We ran PBE on SnZn₄GeSi₂N₈ (P1) and found that its electron effective mass is 0.21 m_e.
We ran MACE-MPA-0 (machine-learned potential) on AlGa₄As₅ (Cm) and found that its Debye temperature derived from elastic moduli is 307.4 K.